| Crystal | Symmetry | Case | Functional | Remark | Result |
|---|---|---|---|---|---|
| Ba2SiSb6 | C2/m | - | r2SCAN meta-GGA | - | density 5.37 g/cm³; energy above competing phases 94 meV/atom; cohesive energy 3.19 eV/atom; states at Fermi level 0.09 per eV per atom |
| chromium molybdenum telluride Cr2Mo2Te5 | P63/mmc | - | r²SCAN+rVV10 | the magnetic order is undecided | largest atomic moment 3.26 μB; magnetisation 0.31 T; size of the spin polarisation at Fermi level 39 %; lead of parallel spins over the best other order 0.0 meV per magnetic atom |
| magnesium zinc telluride MgZnTe2 | Pna21 | light: 405, lifetime: 1, gap: HSE06, bands: semilocal | HSE06, with r²SCAN's spin-orbit correction | - | computed band gap in the cell 2.48 eV |
| LaRuSi | P4/nmm | - | r²SCAN+rVV10 | - | shear modulus 41 GPa; Young's modulus 104 GPa |